First-principles data

formula	symmetry	system	functional	remark	result	measured
Y12Bi3PdSe8	C2/m, #12	-	r2SCAN+rVV10	-	modulus of elasticity in shear 44 GPa; elastic modulus 110 GPa	-
Cd4AuAl(BF4)4F12	P-1	-	r2SCAN+rVV10	-	net magnetization 0.00 Bohr magnetons per atom	-
Th3TeO8	Cm, #8	-	r2SCAN+rVV10	-	net magnetization 0.00 Bohr magnetons per atom	-
ScNiPt6	Fm-3m, #225	-	r²SCAN	-	formation energy -0.55 eV/atom	-
Ba2CdO3	Cmc2_1, #36	-	r²SCAN	-	formation energy -2.23 eV/atom	-
PdZnAl4As4	I-4, #82	-	HSE	-	calculated minimum direct band gap 1.48 eV	-
CuAl3O6	R3	neutral O vacancy, O-rich	r²SCAN	-	ΔE_f 2.62 eV	-
zinc tantalate (ZnTa2O6)	Pbcn, #60	-	r²SCAN	-	modulus of elasticity in shear 71 GPa; elastic modulus 189 GPa	-
Fe2AlB2	P4/mbm, #127	-	r²SCAN	-	formation energy -0.30 eV/atom	-
B5C2N5	P-1, #2	-	r²SCAN	-	formation energy -1.09 eV/atom	-
Sr3Ge2Sb4	Cc, #9	-	r2SCANh	-	calculated minimum direct band gap 0.94 eV; ρ_calc 5.00 g/cc; energy above the convex hull of competing phases 34 meV/atom	-
SnF3	R-3, #148	-	r²SCAN	-	bulk modulus B 9 GPa	-
thallium metaniobate (TlNbO3)	P4mm, #99	(210) facet	r²SCAN	-	surface energy per unit area 0.59 J m-2	-
Mg3Co2Mn2O8	C2/m, #12	-	r2SCAN+U	-	J_s 0.15 T; ferromagnetic stabilization energy relative to the lowest competing magnetic order -45 meV per magnetic atom	-
Ba4Sc7HfZr4AsS23	P1, #1	-	r2SCAN+rVV10	-	volume per atom 26.6 Å³/atom	-
Sc8C5H3	P-4m2, #115	-	GGA-PBEsol	-	surface energy of the most stable facet and termination 1.12 J m-2; work function Φ for the most stable facet and termination 2.91 eV	-
CdTi9S16	P-3m1, #164	(0001) facet	r²SCAN	-	work function Φ 4.89 eV	-
TaFeSn	F-43m, #216	(311) facet	r²SCAN	-	surface energy per unit area 1.96 J m-2	-
Zn7AlOF15	Pmm2	-	HSE	-	calculated band gap E_g 4.58 eV	-
Cu5O	I4/mmm, #139	-	r²SCAN	-	formation energy -0.13 eV/atom	-
MgAl2Si10O24	P1, #1	-	HSE	-	calculated band gap E_g 6.17 eV	-
LiMg2Pt	Fm-3m, #225	-	r²SCAN	-	modulus of elasticity in shear 37 GPa; elastic modulus 97 GPa	-
HfMo2	Fd-3m, #227	-	r²SCAN	-	ρ_calc 11.47 g/cc; cohesive energy (E_coh) 6.06 eV/atom; density of states at the Fermi level 0.472 per eV per atom	HfMo2 (phase not stated): density 11.5 g/cm³ (approximate)
Li3Zn2Be2Al3S10	P21	(102) surface	r²SCAN	-	ionization energy 6.39 eV	-
KAc3GeTe3	P2_1/m, #11	-	HSE	-	calculated band gap E_g 0.46 eV	-
B2 PdCu	-	-	r²SCAN	-	ρ_calc 10.67 g/cc; cohesive energy (E_coh) 4.12 eV/atom; density of states at the Fermi level 0.554 per eV per atom	-
CaAu2Ge2	I4/mmm, #139	(103) facet	r²SCAN	-	work function Φ 4.22 eV	-
monoclinic monocalcium gallate	-	-	r²SCAN	-	ρ_calc 4.43 g/cc; energy above the convex hull of competing phases 7 meV/atom; cohesive energy (E_coh) 5.15 eV/atom	-
Ba24AuZr5O34(O2)	P1	-	r2SCAN0	-	ρ_calc 6.21 g/cc; energy above the convex hull of competing phases 93 meV/atom	-
In2SbAs	P41212	-	r2SCAN+rVV10	-	volume per atom 32.9 Å³/atom	-
RuTe7S4O28	P1, #1	-	r2SCAN+rVV10	the magnetic order is undecided	net magnetization 0.05 Bohr magnetons per atom	-
Cd12As7Te2	C2/m, #12	(20-1) facet	r²SCAN	perhaps lowered by a distortion	surface energy per unit area 0.38 J m-2	-